DFT-PBEsol gives orthorhombic Zn3HgS2Se2 in Pmm2, orthorhombic a reciprocal of the direction-averaged inverse hole effective mass of 0.205 m0, a shear modulus (VRH average) of 25.69 GPa, an aggregate Young's modulus Y (VRH) of 68.35 GPa, a ν (Hill average) of 0.330 and a longitudinal sound speed in the polycrystalline material of 4.184 km s⁻¹.
rev-vdW-DF2 gives SO2 in Aea2 (at 1 GPa) a reciprocal of the direction-averaged inverse hole effective mass of 1.768 m0.
DFT (r2SCAN) gives hexagonal perovskite NiBaO3 a reciprocal of the direction-averaged inverse hole effective mass of 2.061 m0.
MS0 predicts that hexagonal BiCl5 in P63/mmc, hexagonal (remark: doubtful) has a reciprocal of the direction-averaged inverse hole effective mass of 4.721 m0.
TASK predicts that tetragonal SnGa2CdAs4 in I-42m, tetragonal has a reciprocal of the direction-averaged inverse hole effective mass of 0.108 m0.
DFT-PBEsol predicts that monoclinic Ag2CeK2S4 in C2/m, monoclinic (uniaxial strain ε = -1.5% along [001]) (remark: doubtful) has a reciprocal of the direction-averaged inverse hole effective mass of 1.051 m0.
DFT (LDA) gives rhombohedral Zn3HgPb3S7 in R3m, rhombohedral a reciprocal of the direction-averaged inverse hole effective mass of 0.479 m0.
MS2 predicts that Cs3LuF6 in Fm-3m (remark: doubtful) has a reciprocal of the direction-averaged inverse hole effective mass of 5.586 m0.
revTPSS gives rhombohedral ZnScInO4 in R3m, rhombohedral (-2% isotropic strain within the (0001) plane) a reciprocal of the direction-averaged inverse hole effective mass of 1.605 m0.
DFT (LDA) predicts that tetragonal ordered Al0.8Ga0.2As in I-4, tetragonal has a reciprocal of the direction-averaged inverse hole effective mass of 0.193 m0.
HSE06+D3 predicts that triclinic C8H16N2O8S2 in P-1, triclinic (uniaxial strain ε = -0.5% along [001]) (remark: doubtful) has a reciprocal of the direction-averaged inverse hole effective mass of 7.950 m0.
DFT-PBEsol predicts that kyanite (Al2SiO5) (-1% isotropic strain within the (001) plane) (remark: doubtful: a label or description may not fit the structure that was computed) has a reciprocal of the direction-averaged inverse hole effective mass of 2.297 m0, a strain energy of 2.411 meV/atom and an average of the two in-plane principal stresses (tension taken as positive) of -3.855 GPa.
rVV10 gives TiCl2 in Fmm2 (+1% biaxial strain in the (010) plane) a reciprocal of the direction-averaged inverse hole effective mass of 1.395 m0, a strain energy of 1.905 meV/atom and an average of the two in-plane principal stresses (tension taken as positive) of 1.519 GPa.
DFT (r2SCAN) predicts that tetragonal perovskite SnSrO3 (uniaxial strain ε = -2.4% along [110]) (remark: doubtful) has a reciprocal of the direction-averaged inverse hole effective mass of 1.473 m0.
DFT-PBEsol gives tetragonal PbBaTe2 in P4/mmm, tetragonal (remark: doubtful) a reciprocal of the direction-averaged inverse hole effective mass of 0.426 m0.
DFT (LDA) predicts that C22H12S2 in P1 has a reciprocal of the direction-averaged inverse hole effective mass of 1.790 m0.
DFT (LDA) gives Cs4CdZnSn2 in C2/m (remark: doubtful: the gap is so narrow that the bands may be inverted) a reciprocal of the direction-averaged inverse hole effective mass of 0.397 m0.
DFT (r2SCAN) predicts that rhombohedral SnCdPb3S5 in R3m, rhombohedral has a reciprocal of the direction-averaged inverse hole effective mass of 0.269 m0.
rev-vdW-DF2 predicts that monoclinic MgGeO3 in P21/m, monoclinic (uniaxial strain ε = +3% along [010]) (remark: doubtful) has a reciprocal of the direction-averaged inverse hole effective mass of 3.735 m0.
optB88-vdW predicts that In2Al4As5P in P3m1 has a reciprocal of the direction-averaged inverse hole effective mass of 0.218 m0.
rev-vdW-DF2 gives SnPt4S10 in C2/m (at 1.5 GPa) a reciprocal of the direction-averaged inverse hole effective mass of 0.682 m0.
hybrid DFT (HSE06) predicts that monoclinic BaSbO3 in C2/m, monoclinic (uniaxial strain ε = +1.5% along [001]) (remark: doubtful) has a reciprocal of the direction-averaged inverse hole effective mass of 0.606 m0.
DFT (r2SCAN) predicts that monoclinic Ag2Rb5KBr4 in C2/m, monoclinic (uniaxial ε_[100] = -2.25%, ε⊥ = 0) (remark: doubtful) has a reciprocal of the direction-averaged inverse hole effective mass of 1.516 m0.
DFT (LDA) gives rhombohedral HgNa4P2 in R-3m, rhombohedral a reciprocal of the direction-averaged inverse hole effective mass of 0.651 m0.
WC gives monoclinic Hg2MgSe3 in Cc, monoclinic (remark: doubtful: the gap is so narrow that the bands may be inverted) a reciprocal of the direction-averaged inverse hole effective mass of 0.101 m0.
DFT-PBEsol gives monoclinic ordered Si0.5Ge2.5N4 in Pm, monoclinic ([001], [010] shear strain component = +3.6%) (remark: doubtful: two programs disagree under PBEsol) a reciprocal of the direction-averaged inverse hole effective mass of 7.693 m0.
DFT (r2SCAN) gives 8H-ZnS (+2.4% biaxial strain parallel to (11-20), zero out-of-plane strain) a reciprocal of the direction-averaged inverse hole effective mass of 0.476 m0, a strain energy of 11.88 meV/atom and an average of the two in-plane principal stresses (tension taken as positive) of 4.030 GPa. Experiment gives unstrained ZnS (phase not stated) a hole mass of 0.57 m_e (weighted average).
SG4 gives C2H3AgClN in P21/m a reciprocal of the direction-averaged inverse hole effective mass of 2.626 m0.
DFT (r2SCAN) predicts that rhombohedral ZrY2CaO6 in R3, rhombohedral ([0001], [11-20] shear strain component = +2.25%) (remark: doubtful) has a reciprocal of the direction-averaged inverse hole effective mass of 2.852 m0.
DFT (LDA) predicts that monoclinic ordered Sc2S1.5Te1.5 in Cm, monoclinic (remark: doubtful: the gap is so narrow that the bands may be inverted) has a reciprocal of the direction-averaged inverse hole effective mass of 0.360 m0.
WC gives trigonal SnScIO6 in P312, trigonal (remark: doubtful) a reciprocal of the direction-averaged inverse hole effective mass of 2.474 m0.
r²SCAN+D4 predicts that rhombohedral InBiS3 in R3m, rhombohedral has a reciprocal of the direction-averaged inverse hole effective mass of 0.821 m0.